r²SCAN gives BaAg2Ga (R-3m) a ΔHf of -0.27 eV/atom.